Task: estimate the DFT-PBEsol result for ScInN2 [Amm2].
Answer: bulk elastic modulus 194 GPa

Q: What does DFT-PBEsol give for In3GaN2As2 [Amm2]?
A: The bulk elastic modulus is 86 GPa.

Task: estimate the DFT-PBEsol result for PdNiCl6 [R-3] (remark: not the ground state).
Answer: elastic tensor component C$_{44}$ 34.12 GPa, maximum local spin moment 1.180 Bohr magnetons, polycrystalline Poisson's ratio ν (Hill average) 0.247, longitudinal sound velocity v$_l$ (polycrystalline) 4.316 km/s, transverse elastic wave velocity in the polycrystal 2.501 km/s and Θ$_D$ (elastic) 306.4 K

Q: What does DFT-HSE06 give for LaCo3Pd2 [Cmmm] (remark: doubtful: the cells may be in different spin or electronic states, so their differences needn't come from the stated change; without LO-TO splitting)?
A: The highest-frequency Γ mode without LO–TO splitting is 300 cm^-1.

Task: estimate the DFT-PBEsol result for TaRuAs [F-43m] (+1.5% biaxial strain in the (111) plane).
Answer: strain energy per atom 7.465 meV per atom and average in-plane normal stress (+ tensile, − compressive) 4.715 GPa

Task: estimate the WC result for the lithium silver indium chloride LiAg$_3$In$_2$Cl$_6$ [C2, monoclinic].
Answer: electron band mass 0.72 m_e

Task: estimate the HSE06+D3(BJ) result for Au$_2$Br$_3$Cl [Pm, monoclinic].
Answer: ΔE$_f$ -0.17 eV/atom

Task: estimate the DFT-PBEsol result for Ti3Cu2Al [P4/mmm].
Answer: theoretical E$_{gap}$ 0.00 eV

Q: What does DFT-HSE06 give for intermetallic Sr$_2$PtPd$_3$ [R$\bar{3}$m, rhombohedral] (ε$_{biax}$ = -1.6% in the (10$\bar{1}$0) plane)?
A: The theoretical E$_{gap}$ is 0.00 eV.

Q: What does DFT-PBEsol give for GeSi$_2$ [Imma, orthorhombic] (ε_[010] = -1%, uniaxial)?
A: The strain energy per atom is 1.016 meV per atom and the stress along the uniaxial loading direction (positive for tension) is -1.524 GPa.

Q: What does DFT-r2SCAN give for MgSc4Zr [P4/mmm]?
A: The D(E) averaged from about 0.2 eV below to about 0.2 eV above E$_F$ is 1.389 states/eV per atom, the polarization-averaged intraband plasma energy is 3.124 eV, the free-carrier plasma energy in the ab plane is 3.500 eV, the ħω_p,c is 2.185 eV, the product of resistivity and electron mean free path, averaged over directions is 13.98 10⁻¹⁶ Ω m² and the ρλ perpendicular to the c-axis is 11.32 10⁻¹⁶ Ω m².

Q: What does r²SCAN+D3(BJ)-ATM give for Hf2Zr2Se3S2Te3 [Pm]?
A: The D(E) averaged from about 0.4 eV below to about 0.4 eV above E$_F$ is 0.146 states/eV per atom.